formula, case, theory, remark, ⁹¹Zr isotropic hyperfine coupling constant [MHz]
monoclinic ZrO₂, "pair made of a chlorine-for-oxygen substitution and a magnesium-for-zirconium substitution, charge 0, spin 1/2, on the O site with 3 Zr at a mean 2.09 Å, about C1 symmetry, nucleus: Zr with 7 O at 2.09 to 2.21 Å and 1 Cl at 3.26 Å, 2.14 Å from the atom with the most spin", HSE, this charge is never the stable one; the isotropic part is numerically unsure by about 3 MHz; the isotropic part lacks core polarization, 11.7